Computed values

Formula, Space group, System, Functional, Remark, Result
amorphous Si3N4 with surface densities of 4.3 NH2 and 4.3 NH per nm², -, "reaction Mo(MeCp)(CO)2(NO) → Mo(MeCp)(CO)(NO)* + CO (Mo(MeCp)(CO)2(NO) = dicarbonyl(methylcyclopentadienyl)(nitrosyl)molybdenum), 1.16 nm² cell, gas at 10 Pa", transition-state theory on optB88-vdW//r2SCAN+rVV10, r2SCAN+rVV10 missed its lab check on sticking probabilities; its edge-sharing tetrahedra may be unusually reactive; one patch of a glass that a learned potential made; the slab has a lower form, "log10 of the site-normalized net reaction rate in s⁻¹ at 150 °C, with competing channels neglected -5.6; log10 of the site-normalized net reaction rate in s⁻¹ at 250 °C, with competing channels neglected -4.8; log10 of the site-normalized net reaction rate in s⁻¹ at 350 °C, with competing channels neglected -4.3; log10 of the site-normalized net reaction rate in s⁻¹ at 450 °C, with competing channels neglected -3.9"
aqueous oxidation of the Si-Si bond of Si(SiH3)(NH2)(OH)-SiH3 (a cluster model of silicon with nitrogen) by peracetic acid, -, "3 further explicit waters, etchant at 1 mol/L, multistep oxidation", ωB97M-V/SMD//B3LYP-D4, this method missed its lab check, "free energy of the pre-reaction complex with respect to the isolated reactants at 25 °C 23.8 kJ mol⁻¹; G(TS1) − G(separated reactants) for Si–O formation at 25 °C 42.3 kJ mol⁻¹; G(adduct intermediate) − G(separated reactants) at 25 °C -9.2 kJ mol⁻¹; Gibbs energy of the second transition state relative to the separated reactants (2 Si-O bonds form, Si-Si breaks and O-O breaks, 25 °C) 26.8 kJ/mol; ΔG of the product complex vs. separated reactants (25 °C) -551.5 kJ mol⁻¹"
amorphous InGaZnO4 (cooled at 3 K/ps), -, "O atom (bonded to 1 In, 1 Ga and 1 Zn; 2.79 Å from the defect) at an O vacancy holding one H (charge +1; as H on metal; the missing O was bonded to 1 In, 1 Ga and 2 Zn; nearest metals Zn at 1.7 Å, Zn at 1.8 Å, Ga at 2.1 Å, In at 3.0 Å and Zn at 3.2 Å)", LAK on r2SCAN geometries, "such values missed their lab check; a learned potential made the glass; includes a lasting rearrangement of the glass; the sign means little, as η is near 1", electric quadrupole coupling constant C_Q of the O-17 nucleus -5.12 MHz
"aqueous conversion of [Ni(C2H4NO2)(OH)(H2O)3] (octahedral, triplet, ligand bound by 1 amine N and 1 carboxyl O) to [Ni(C2H4NO2)(OH)(H2O)2] (square pyramidal, triplet, ligand bound by 1 amine N and 1 carboxyl O)", -, "balanced by liquid water; ligand, in any protonation state: glycinate", LC-ωPBE-D3(BJ)/SMD//B3LYP-D4 with no outer waters, not checked against measurements, "standard Gibbs energy change (ΔG°, 25 °C) 1.1 kJ mol⁻¹"
the aqueous cleavage of the Ga-As bond of Ga(OH)2(H2O)-AsH2 (a cluster model of GaAs) by H3PO4, -, "4 further explicit waters, etchant at 1 mol/L, a path on which the metal first binds the new group", LC-ωPBE-D3(BJ)/SMD//B3LYP-D4, "this method missed its lab check; the change with temperature is unreliable; the metal has fewer neighbors than in many solids, so may react far more easily than its film; the metal may hold too few waters; ωB97M-V's barriers on metals are below measured ones", "log₁₀(k_TST/s⁻¹) per bond (80 °C, [etchant] = 1 M) 3.2; log₁₀(k_TST/s⁻¹) per bond (160 °C, [etchant] = 1 M) 5.0"
the gas-phase reaction TeHCl → TeH + Cl, -, -, CCSD(T)//PBE0-D3(BJ), spin-orbit coupling is treated only roughly, DH_298 (bond dissociation enthalpy) 237.1 kJ mol⁻¹
gaseous GeH2(NMe2), -, name: (dimethylamido)dihydridogermanium, PBE0-D3(BJ)//ωB97X-D3(BJ), not checked against measurements, IP_vert 7.22 eV; adiabatic ionization energy (AIE) 6.50 eV; vertical electron affinity (VEA) 0.66 eV; EA (adiabatic) 1.42 eV; vertical electron detachment energy of the anion 2.28 eV
Al(CH3)F adsorbate on the Al/Co-terminated CoAl(110) facet, -, -, rev-vdW-DF2, -, shortest adsorbate-to-substrate Al–Co bond distance 2.48 angstrom; minimum Al-Al bond length between adsorbate and surface 2.70 angstrom; shortest adsorbate-to-substrate F–Al bond distance 1.95 angstrom; intra-adsorbate Al–C bond length 1.95 angstrom; intra-adsorbate C–H bond length 1.10 angstrom; intra-adsorbate Al–F bond length 1.82 angstrom
an O vacancy with added H near the interface of amorphous Al2O3 on amorphous SiO2, -, 0.6 Å into the amorphous Al2O3 from interface 1, HISS, one site in one model; the passivant doesn't stay bonded at the defect; includes a wider rearrangement of the stack; an unsure charge correction; its depth differs with its charge; the same calculation in HSE06 missed its lab check, (+3/+1) charge transition level above the VBM of amorphous Al2O3 2.07 eV
amorphous In-Ga-O with In:Ga = 1:2, -, "In atom (neighbours O at 2.11, 2.16, 2.19, 2.19, 2.20 and 2.27 Å; nearest metal Ga at 3.12 Å; 2.08 Å from the defect) at an O vacancy (charge +2; the missing O was bonded to 2 In and 2 Ga; nearest metals In at 2.1 Å, Ga at 2.4 Å, Ga at 2.5 Å, In at 2.5 Å and Ga at 3.6 Å)", LAK ΔSCF on r2SCAN geometries, "not checked against measurements; a learned potential made the glass; without the cell's charged background, about 0.2 eV higher per unit of positive charge", In 3d core-level shift (CLS) from the mean In binding energy in the pristine film -0.06 eV
isolated neutral C–Co atom pair, -, "lowest electronic state found, the interaction energy over the bare nuclei's repulsion", scalar-relativistic r2SCAN, not checked against measurements; r2SCAN's free Co atom has a configuration that isn't the lowest in CCSD(T), screening function at an interatomic distance of 1.2 Å -5.59e-05; screening function at an interatomic distance of 1.3 Å -0.00136; screening function at an interatomic distance of 1.4 Å -0.00212
the gas-phase dissociative ionization e⁻ + SiMe2(NMe2) → SiMe2⁺ + NMe2 + 2 e⁻, -, -, CCSD(T)//ωB97X-D3(BJ), not checked against measurements, 0 K thermochemical limit for the reaction 10.76 eV
alpha-pentatantalum trisilicide, -, r2SCAN structure, GGA-PBEsol, -, ballistic conductance per unit area across the (001) plane 0.455 ×10¹⁵ S/m²; ballistic conductance per unit area across the (100) plane 0.417 ×10¹⁵ S/m²; ballistic conductance per unit area across the (110) plane 0.424 ×10¹⁵ S/m²; ballistic conductance per unit area across the (101) plane 0.432 ×10¹⁵ S/m²; ballistic conductance per unit area across the (111) plane 0.434 ×10¹⁵ S/m²
the gas-phase dissociative electron attachment e⁻ + RuBr2(CO) → RuBr2⁻ + CO, -, -, PBE0-D3(BJ)//ωB97X-D3(BJ), not checked against measurements, 0 K thermochemical limit for the reaction -1.06 eV
Zr5AlSn3, P63/mcm, r2SCAN structure, r²SCAN, -, "ρ₀λ product along a (constant mean free path approximation) 37.6 ×10⁻¹⁶ Ω m²; ρ₀λ product along c (constant mean free path approximation) 12.0 ×10⁻¹⁶ Ω m²; ρλ product (constant mean free path, from the direction-averaged conductivity) 21.9 ×10⁻¹⁶ Ω m²"
the aqueous equilibrium [Sn(H2O)5]²⁺ + F⁻ ⇌ [SnF(H2O)3]⁺ + 2 H2O, -, -, DLPNO-CCSD(T)/CBS//B3LYP-D4 plus ωB97M-V/SMD solvation with no outer waters, the same calculation in ωB97M-V/SMD missed its lab check; the method's mean absolute error on like measurements is 9.5 log units, log10 of the association constant at 25 °C 25.2